DFT results

monoclinic TaAs2 (20-1)/orthorhombic Sr2Sn (001) interface | r2SCAN+rVV10 | shortest distance across: 2.76 Å | interface dipole: 2.64 eV